Calculated properties

1. F at the coincidence interface of Cu(111) with Ti-terminated TiN(111), substituting on the most compressed Cu site, one solute atom per 0.66 nm², matched at 4:3 surface cells, rotated by 30°, TiN strained by -2.4% and -2.4%: r²SCAN (remark: not checked against measurements; an idealized interface, with no sites tried inside the TiN) impurity segregation energy with respect to the substitutional position in bulk Cu (negative = attractive) 0.00 eV
2. Y solute at the Σ5(310)[001] STGB in fcc Cu, solute swapped for a Cu atom 2.1 Å from the plane of the boundary, one per 0.81 nm² of boundary area: r²SCAN (remark: this method missed its lab check) impurity segregation energy with respect to the substitutional position in bulk Cu (negative = attractive) -0.81 eV